Computed values

[HSE06 hybrid DFT] gallium mononitride (GaN), silver atom occupying a gallium lattice site (Ag_Ga), charge 0, spin 1, about Cs symmetry, nucleus: Ga with 4 N at 1.94 to 1.95 Å, 1.94 Å from the atom with the most spin, mean of 2 alike, the lower in axial coupling's size of 2 such (remark: the isotropic part lacks core polarization): gallium-69 hyperfine parameter along the principal axis of weakest coupling = -30.5 MHz, ⁶⁹Ga A-tensor eigenvalue of intermediate magnitude = -30.8 MHz, ⁶⁹Ga principal hyperfine coupling constant (largest in magnitude) = -31.9 MHz
[HSE06 hybrid DFT] gallium monoarsenide (GaAs), interstitial iron (Fe_i), charge +1, spin 3/2, about C3v symmetry, nucleus: Ga with 4 As at 2.41 to 2.53 Å and 1 Fe at 2.56 Å, 2.56 Å from the atom with the most spin, mean of 3 alike (remark: the isotropic part lacks core polarization): gallium-69 hyperfine parameter along the principal axis of weakest coupling = -12.6 MHz, ⁶⁹Ga A-tensor eigenvalue of intermediate magnitude = -13.0 MHz, ⁶⁹Ga principal hyperfine coupling constant (largest in magnitude) = -16.5 MHz